Calculated properties

Compound & Case & Theory & Remark & Result \\
\hline
InGaZnO4 (indium gallium zinc oxide) & oxygen recoil atom, layered, Ga/Zn-ordered structure, axes b < a < c, bonded to 2 Ga and 2 Zn, 182-atom cell at 0 K, kicked along [0.08 1 0.03], 40° from pointing at a bonded neighbour, on a line that passes 0.6 Å from the O atom 3.2 Å ahead & r²SCAN molecular dynamics & may be off, as a trajectory didn't conserve energy well & maximum excursion d_max of the primary knock-on atom (PKA) following a recoil of 15.7 eV 2.74 Å; maximum excursion d_max of the primary knock-on atom (PKA) following a recoil of 17.2 eV 3.92 Å \\
MoS2 (moly disulfide) & molybdenum recoil atom, 2H polytype, bonded to 6 S, 150-atom cell at 0 K, at r2SCAN+rVV10's lattice, kicked along [-1 0.5 0.5 0.29], 24° from pointing at a bonded neighbour, on a line that passes 1.0 Å from the S atom 2.2 Å ahead & r²SCAN molecular dynamics & - & maximum excursion d_max of the primary knock-on atom (PKA) following a recoil of 6.91 eV 0.82 Å; maximum excursion d_max of the primary knock-on atom (PKA) following a recoil of 11.9 eV 1.68 Å; maximum excursion d_max of the primary knock-on atom (PKA) following a recoil of 14.3 eV 2.01 Å; maximum excursion d_max of the primary knock-on atom (PKA) following a recoil of 17.2 eV 2.47 Å; maximum excursion d_max of the primary knock-on atom (PKA) following a recoil of 18.8 eV 2.79 Å; maximum excursion d_max of the primary knock-on atom (PKA) following a recoil of 20.6 eV 3.70 Å \\